formula; symmetry; functional; volume [Å³/atom]
In5S7; C2/m, #12; r²SCAN; 22.9